Computed values

| crystal | system | functional | remark | result |
|---|---|---|---|---|
| wurtzite aluminum nitride | complex of a N self-interstitial and Si at the Al position (N_i–Si_Al), charge +1, spin 1/2, about Cs symmetry, nucleus: Si with 4 N at 1.70 to 1.76 Å, part of the defect, 1.7 Å from the atom with the most spin | HSE06 | - | atomic spin population (Voronoi partitioning) 0.014 electrons; N_s↑ − N_s↓ in the atom's PAW sphere -0.002 electrons; PAW-sphere p spin population of the atom -0.004 electrons; d-orbital spin population in the atom's PAW sphere 0.010 electrons |
| diffusion of the pair of substitutional Sb and a vacancy on Si sites along the coincidence interface of tetragonal MoSi2(110) with Si-terminated 3C-SiC(111) | coincidence-site match of 4:9 surface cells, θ = 0.1°, SiC strain -2%, -2.3% | r2SCAN | this method missed its lab check; an idealized interface | barrier height for diffusive migration along [-111] 2.04 eV; in-plane migration barrier perpendicular to [-111] 2.04 eV; minimum migration barrier over directions, relative to the bulk value 1.07 eV; migration barrier in the easiest direction minus the bulk's, plus the segregation energy -0.15 eV |
| gas-phase reaction MoO2(acac)2 + cyclo[NHSiH2NHSiH2] → MoO2(cyclo[NSiH2NHSiH2])(acac) + Hacac | second reactant: a molecular model of a silazane ring of two Si; surface modeled: silicon nitride; Hacac: acetylacetone (enol), acac: acetylacetonate | PBE0-D3(BJ)//ωB97X-D3(BJ) (ωB97X-V for some structures) | not checked against measurements; the saddle lies below the separated products; a structure keeps a stray imaginary mode | enthalpic barrier at 298 K from infinitely separated reactants along the singlet reaction path -4.0 kJ/mol |
| Nb at the Σ5 (001) twist grain boundary in fcc Rh | substituting on the most open Rh site, one solute atom per 0.72 nm² | r2SCAN | this method missed its lab check | dopant or impurity segregation energy, bulk Rh substitutional site as zero (negative if trapped) -0.01 eV |
| hydroxylated wz-ZnO(0001) (5.6 μ-OH nm⁻²) | C atom (in C9H21O3Ti; bonded to H, O and 2 C; C-O 1.43 Å, C-C 1.52 Å) of the adsorbed product of the step O-H* + Ti(OiPr)4 → O-Ti(OiPr)3* + iPrOH, at a coverage of 0.92/nm² | HSE06 ΔSCF on r2SCAN+rVV10 geometries | not checked against measurements; the slab has an unscreened polarization field; the product may have lower forms | core-level C 1s binding-energy shift (relative to C bonded to H, O and 2 C in gaseous Ti(OiPr)4) -2.32 eV |
| bare NiSi(010), in the setting Pnma, whose b is the shortest axis | C atom (bonded to 3 H and N; one of 6 alike) of intact adsorbed ZrCp(NMe2)3, coverage 0.44 per nm² | r2SCAN ΔSCF on r2SCAN+rVV10 geometries | not checked against measurements; the thin slab distorts; the surface is metastable, as it has a lower form; partly dissociated, with a bond stretched by over 18%; a charge-transfer final state, so the main line may lie higher | C 1s binding energy plus the adsorbate-free surface's work function, minus the 1s binding energy of C bonded to 3 H and N in gas-phase ZrCp(NMe2)3 0.00 eV; final-state (screening) part of the C 1s shift (relative to C bonded to 3 H and N in gaseous ZrCp(NMe2)3, after adding the adsorbate-free surface's work function) -1.48 eV |
| Mg-substituted wurtzite ZnS (50% cation-site substitution) | no applied stress, one SQS realization with cell contents Zn24Mg24S48 | HSE06 | not checked against measurements | electromechanical coupling coefficient k_t² 2.1 % |
| amorphous oxide of In and Ga in the atomic ratio 1:5 | O atom (bonded to 3 Ga at 1.85 to 1.91 Å) (the higher in coupling of 2 such), pristine structure from quench run 5 | r2SCAN | such values missed their lab check; a learned potential made the glass | C_Q(¹⁷O) 6.24 MHz; asymmetry η_Q of the quadrupole coupling tensor 0.25 |
| Si on C's site near the interface of nitrided SiO2 on the polar faces of 4H-SiC | 5.8 Å into the 4H-SiC from interface 2, the C face, (000-1), of 4H-SiC against nitrided SiO2, at a site bonded to 4 Si | HISS | one site in one model; one charge is only metastable; the same calculation in HSE06 missed its lab check | (+2/+1) charge transition level above the VBM of 4H-SiC -0.22 eV |
| rearranged form of amorphous InGaZnO4 with OH, then modified (added HCl: 3.4 per nm²) | recoil ejection of ZnCl from the surface, kick along the outward normal to the group ZnCl as a whole, which has 2 Zn-O bonds to the surface and whose Zn lies 1.08 Å below the highest atom, 1.16 nm² cell at 0 K, one trajectory after a recoil of 5.227 eV | r2SCAN molecular dynamics | may be off, as the trajectory didn't conserve energy well; a learned potential made the glass | angle between the ZnCl(OH) velocity and the surface normal at the moment of escape 43 °; lateral center-of-mass kinetic energy of ZnCl(OH) upon detachment from the surface 0.35 eV; internal (rotational + vibrational) kinetic energy of the ejected ZnCl(OH) as it comes clear 0.57 eV; slab KE as the ZnCl(OH) fragment clears the surface 0.49 eV; displacement of the most displaced slab atom as the departing ZnCl(OH) clears the surface 0.68 Å |
| the reactant complex of the gas-phase abstraction SiH3N(CH3)2 + Br → SiH2N(CH3)2 + HBr | doublet | PBE0-D3(BJ)//ωB97X-D3(BJ) | not checked against measurements | enthalpy relative to the separated reactants at 298 K -66.6 kJ/mol |
| a-In–Ga–Zn–O with cation ratio In:Ga:Zn = 3:2:1 | In atom (bonded to 5 O at 2.07 to 2.30 Å) (the highest in coupling of 3 such), pristine structure from quench run 3 | r2SCAN | such values missed their lab check, which had only other elements; a learned potential made the glass | C_Q (e²qQ/h) of ¹¹⁵In 247 MHz; asymmetry η_Q of the quadrupole coupling tensor 0.39 |
| a-In–Ga–Zn–O with cation ratio In:Ga:Zn = 5:1:6 | O atom (bonded to 3 In and 1 Zn at 1.92 to 2.26 Å), pristine structure from quench run 5 | r2SCAN | such values missed their lab check; a learned potential made the glass | C_Q(¹⁷O) 2.49 MHz; asymmetry η_Q of the quadrupole coupling tensor 0.33 |
| C2H4 on Al-terminated ZrAl3(110) with the ZrAl₃-type (D0₂₃) structure | - | rev-vdW-DF2 | - | nearest surface Al distance from adsorbate C 2.00 Å; max. C-H bond length (adsorbate) 1.11 Å; d_C–C of the adsorbed species 1.54 Å |
| corundum (alumina) | complex of Zr at the Al position and Y at the Al position (Zr_Al–Y_Al), charge 0, spin 1/2, about C3 symmetry, nucleus: Al with 6 O at 1.84 to 2.01 Å, 3.52 Å from the atom with the most spin, mean of 3 alike | HSE06 | the isotropic part lacks core polarization | smallest-magnitude principal component of A(²⁷Al) 3.00 MHz; intermediate-magnitude principal value of the ²⁷Al hyperfine tensor 3.13 MHz; largest-magnitude principal value of the ²⁷Al hyperfine tensor 4.75 MHz |
| Ge dangling bond (backed by two Si and one Ge) with N in place of the Ge near the interface of SiO2 on relaxed Si0.5Ge0.5(001) | distance from interface 1 into the Si0.5Ge0.5: 0.9 Å | r2SCAN | one site in one model; shallow levels aren't counted | charge state stable throughout the band gap of Si0.5Ge0.5 0.00 e |
| GeO2/Ge(001) interface with a nearby oxygen vacancy | 5.1 Å into the amorphous GeO2 from interface 2, total charge 0, reaction: Ge-Ge + HF → Ge-F + H-Ge | r2SCAN + transition-state theory with a kT/h prefactor | one path at one site in one model; may include a change elsewhere in the stack; not checked against measurements | log10(k_forward [s⁻¹]), ZPE included, at 125 °C -1.8; log10(k_forward [s⁻¹]), ZPE included, at 400 °C 4.5; zero-point-corrected log10 of the reverse reaction rate in s⁻¹ at 125 °C -13.0; zero-point-corrected log10 of the reverse reaction rate in s⁻¹ at 400 °C -2.2 |
| bare Ir(100) following iodine adsorption, 3.4 × 10¹⁴ cm⁻² I added | reaction I(g) → I(surface), A = 1.18 nm² per surface cell | r2SCAN+rVV10 | this method missed its lab check | ΔE_r averaged over coverage from 0 to this value -3.72 eV |
| a-In–Ga–Zn–O with cation ratio In:Ga:Zn = 1:4:1 | O atom (bonded to 1 In, 1 Ga and 1 Zn; 2.89 Å from the defect) at an O vacancy (charge 0; the missing O was bonded to 2 Ga and 1 Zn; nearest metals Zn at 1.3 Å, Ga at 1.5 Å, Ga at 2.9 Å, Ga at 3.2 Å and Ga at 3.3 Å) | r2SCAN | not checked against measurements; a learned potential made the glass; with the core hole its sign may differ | initial-state ΔBE(O 1s) vs. the O mean in the defect-free film -0.07 eV; O 1s binding energy shift in the initial-state approximation, relative to the same atom without the defect 0.01 eV |
| zinc-blende ZnSe | Pb at the Zn position (Pb_Zn), μ_tot(q = +1) = 1 μB, μ_tot(q = 0) = 0 μB | DD-r2SCAN | such values missed their lab check | 0 K emission peak width (FWHM) for capture of a CBM electron by the +1 charge state 0.21 eV; luminescence band width at 0 K for capture of a hole by the defect with charge 0 0.18 eV |
| α-germanium | complex of Sb at a substitutional site and P at a substitutional site (Sb_Ge–P_Ge), minimum-energy configuration at every charge state | r2SCAN | the pair may not be bound | (2+/0) CTL above the VBM 0.21 eV; pressure coefficient of the (+2/0) transition level relative to the valence band maximum -6 meV/GPa; pressure dependence of the (+2/0) level depth below E_C, d(E_C − E_T)/dP 53 meV/GPa |
| zircon (ZrSiO4) | missing Si atom (V_Si), net magnetization 0 μB (q = -2), 1 μB (q = -3), metastable geometry for q = -2 | r2SCAN + one-dimensional multiphonon theory with HSE06 coupling | one charge is never the lowest (negative U); a lower electronic state was found; the carrier changes its orbital on the way; one vibration describes it poorly; from an extrapolated curve; the repulsion is overstated; such values missed their lab check badly, and real capture can be far faster | direct multiphonon-emission cross section for conduction-band electron capture at room temperature, q = -2 4.3e-23 cm² |
| gaseous Sn(OH)(dmap) | name: (1-dimethylamino-2-propoxo)(hydroxo)tin | binary-encounter-Bethe (BEB) theory on G0W0 levels//ωB97X-D3(BJ) | not checked against measurements | electron-impact ionization rate constant (Maxwellian EEDF, T_e = 2 eV) 7.9e-16 m³/s; electron-impact ionization rate constant (Maxwellian EEDF, T_e = 3 eV) 5.7e-15 m³/s; electron-impact ionization rate constant (Maxwellian EEDF, T_e = 5 eV) 3.5e-14 m³/s; electron-impact ionization rate constant (Maxwellian EEDF, T_e = 10 eV) 1.7e-13 m³/s |
| V_O with added H near the a-ZrO2/a-Al2O3 interface | 0.1 angstroms inside the Al2O3 (amorphous) from interface 1 | r2SCAN | one site in one model; the defect moves or rebonds away from this site; a lower structure may be missing; the passivant doesn't stay bonded at the defect; a nearby site is lower; a lower state of another sort isn't counted; includes a wider rearrangement of the stack; not checked against measurements | hydrogen binding energy (positive when bound, relative to the free atom) for a charge-conserving reaction at q = +2 0.60 eV |